Calculated properties

According to hybrid DFT (HSE06), the (001) surface of Ag2GeO3 in P212121 (ending in Ag over O, from the bulk band edges) has an ionization potential (IP) of 7.08 eV. According to hybrid DFT (HSE06), the (110) surface of CuZn2GaTe4 in I-42m (ending in CuGaTe2 over Zn2Te2, from the bulk band edges) has an ionization potential (IP) of 5.32 eV.